Computed values

cubic LiScPdGe (No. 215); LDA; DOS within ~0.4 eV of EF: 0.461 states/eV per atom
TiSn4 (Cmmm); rVV10; DOS within ~0.4 eV of EF: 0.632 states/eV per atom; isotropic shear modulus μ (Hill approximation): 31.46 GPa; VRH-averaged elastic modulus E: 80.14 GPa; ν (Hill average): 0.274; longitudinal wave velocity of the polycrystalline aggregate: 3.929 km s⁻¹; speed of sound (shear waves, polycrystal): 2.193 km s⁻¹
orthorhombic Al3Ga4N4P3 (No. 44); revTPSS; DOS within ~0.4 eV of EF: 0.075 states/eV per atom
tetragonal Pd8CuAuIn6 (No. 139); PBEsol; DOS within ~0.4 eV of EF: 0.351 states/eV per atom
In5AsAlP7 (R3m), -1% biaxial strain in the (0001) plane; r2SCAN; DOS within ~0.4 eV of EF: 0.159 states/eV per atom; strain energy per atom: 2.507 meV per atom; mean in-plane stress σ∥ (positive = tensile): -1.599 GPa
orthorhombic MoCoPt2 (No. 25), uudd state; HISS; DOS within ~0.4 eV of EF: 0.372 states/eV per atom; maximum local spin moment: 2.460 Bohr magnetons
orthorhombic MnMoAs2 (No. 31), 90° spiral spin structure; r2SCAN; DOS within ~0.4 eV of EF: 0.604 states/eV per atom; maximum local spin moment: 3.405 Bohr magnetons
orthorhombic NbW2MoS8 (No. 25), sheared by +1.2% between the [001] and [100] axes; r2SCAN; DOS within ~0.4 eV of EF: 0.264 states/eV per atom
monoclinic C26H12Cl4GaSe14 (No. 11), cell parameters taken from C26H12Cl4GaS14; HSE06+D3(BJ); DOS within ~0.4 eV of EF: 0.040 states/eV per atom
rhombohedral SnPbSi4CGe5 (No. 146); LAK; DOS within ~0.4 eV of EF: 0.108 states/eV per atom
monoclinic ZrTiN2 (No. 5), (010) biaxial strain, ε = -4.5%; r²SCAN+SOC; DOS within ~0.4 eV of EF: 0.358 states/eV per atom
orthorhombic CrIn2Se2S2 (No. 74), (110)-layered antiferromagnetic order; PBEsol; DOS within ~0.4 eV of EF: 0.368 states/eV per atom; maximum local spin moment: 2.907 Bohr magnetons; energy relative to the FM-initialized state: 72.06 meV per Cr atom